{"compound": "(010) In₃Al₂As₄Sb surface", "space_group": "Cm", "system": "film 6.4 angstroms in thickness", "method": "DFT-PBEsol", "mean nearest-neighbor separation [Å]": 2.545, "film thickness t from the outermost nuclear positions [Å]": 4.872, "smallest interatomic separation [Å]": 2.432}
{"compound": "Ni2GeSi", "space_group": "Pmc21", "system": "(010) surface, 5.7 Å film", "method": "DFT-PBE", "mean nearest-neighbor separation [Å]": 2.282, "film thickness t from the outermost nuclear positions [Å]": 4.184, "smallest interatomic separation [Å]": 2.239}
{"compound": "(0001) WSn₂ surface", "space_group": "P6₂22", "system": "film 15.0 angstroms in thickness", "method": "DFT-PBE", "mean nearest-neighbor separation [Å]": 2.815, "film thickness t from the outermost nuclear positions [Å]": 12.88, "smallest interatomic separation [Å]": 2.683}
{"compound": "(110) Heusler MnAu₂Al surface", "system": "film 6.7 angstroms in thickness", "method": "DFT-PBEsol", "mean nearest-neighbor separation [Å]": 2.714, "film thickness t from the outermost nuclear positions [Å]": 4.683, "smallest interatomic separation [Å]": 2.704}